Simulation summary

K3Pb5ThF17 (10-1) (space group Pm) / r²SCAN / E_surf 0.33 J/m^2
In2BrCl2 (201) (space group P4/mmm) / r²SCAN+rVV10 (remark: perhaps lowered by a distortion) / E_surf 0.03 J/m^2
K3As4OBr2Cl4F7 (space group P1), (010) surface / r²SCAN / E_surf 0.08 J/m^2
HfSnO4 (110) (space group Cmmm) / r²SCAN / E_surf 1.45 J/m^2
Cu2SiTe3 (100) (space group Pnnm) / r²SCAN / E_surf 0.23 J/m^2
cubic perovskite YRh3B (110) / r²SCAN+rVV10 / E_surf 2.54 J/m^2
LiGaSiSe4 (112) (space group I-4) / r²SCAN+rVV10 / E_surf 0.69 J/m^2
Li3SnGe2 (101) (space group I4_1/a) / r²SCAN+rVV10 / E_surf 0.67 J/m^2
Hf3Te2Se4 (0001) (space group P31m) / r²SCAN+rVV10 / E_surf 0.15 J/m^2
FeBe2Si3 (001) (space group I4cm), no spin / r²SCAN / E_surf 1.56 J/m^2
W5B2C4 (20-23) (space group P6_3/mmc) / r²SCAN / E_surf 3.92 J/m^2
Sc3As2Te (space group P63/mmc), (10-11) surface / r²SCAN / E_surf 1.01 J/m^2
Ga2GeTe (101) (space group I-42d) / r²SCAN+rVV10 (remark: may be polar) / E_surf 0.84 J/m^2
CaPb3Te4 (100) (space group Pm-3m) / r²SCAN+rVV10 / E_surf 0.38 J/m^2
Nb3Bi2 (0001) (space group R-3m) / r²SCAN / E_surf 0.51 J/m^2
ScVCoB6 (210) (space group Pmma), no spin / r²SCAN / E_surf 2.44 J/m^2
KTlTe (space group Pnma), (210) surface / r²SCAN+rVV10 / E_surf 0.25 J/m^2
BaAg8 (space group Cmmm), (130) surface / r²SCAN / E_surf 0.74 J/m^2
Be7B3 (321) (space group Im-3m) / r²SCAN (remark: perhaps lowered by a distortion) / E_surf 1.09 J/m^2
Ba4ZnGaN4 (space group P-1), (100) surface / r²SCAN+rVV10 / E_surf 0.71 J/m^2
Cu2S (space group P63/mmc), (11-20) surface / r²SCAN+rVV10 (remark: perhaps lowered by a distortion) / E_surf 0.36 J/m^2
Tl2SrSb4Si4O20 (010) (space group Pc), another cut / r²SCAN+rVV10 (remark: may be polar) / E_surf 1.28 J/m^2
Nb5Ni2B5 (001) (space group Cmcm), no spin / r²SCAN / E_surf 3.15 J/m^2
Mo2Si (001) (space group I4/mcm) / r²SCAN / E_surf 2.92 J/m^2